{"formula": "La5Ni6Si6", "sg": "I4/mmm", "xc": "r2SCAN+rVV10", "magnetization M [Bohr magnetons per atom]": 0.0}
{"formula": "tetragonal ZrIr₅AuAl₃", "sg": "P4/mmm", "xc": "r2SCAN", "magnetization M [Bohr magnetons per atom]": 0.0}
{"formula": "rhombohedral Hf₂Mo₃Re", "sg": "R-3m", "xc": "PBE", "magnetization M [Bohr magnetons per atom]": 0.0}
{"formula": "stibnite-type BiSbSe₃", "xc": "r2SCAN+rVV10", "magnetization M [Bohr magnetons per atom]": 0.0}
{"formula": "orthorhombic Ce₂ReN₃", "sg": "Immm", "xc": "r2SCAN+rVV10", "magnetization M [Bohr magnetons per atom]": 0.0}
{"formula": "Th2CN", "sg": "I41/amd", "xc": "PBE", "magnetization M [Bohr magnetons per atom]": 0.0}
{"formula": "hexagonal LaPt", "sg": "P-6m2", "xc": "r2SCAN+rVV10", "magnetization M [Bohr magnetons per atom]": 0.0}
{"formula": "NiCuSi", "sg": "Pnma", "xc": "r2SCAN", "magnetization M [Bohr magnetons per atom]": 0.0}